HSE06 ΔSCF run on non-crystalline HfO2 layer over a non-crystalline InGaZn4O7 underlayer, Ga atom (bonded to 3 O at 1.82 to 1.96 Å and 1 Zn at 2.40 Å; 2.0 Å from the defect's centre; 2.6 Å into the amorphous InGaZn4O7 from the interface) at an O vacancy (charge 0; 2.0 Å into the amorphous InGaZn4O7 from the interface) in a stack (remark: atoms' shifts narrowly missed their lab check; one small model of the interface; includes a wider rearrangement of the stack; atoms move off their sites) finished: Ga 2p chemical shift relative to the same atom in the absence of the defect = -0.52 eV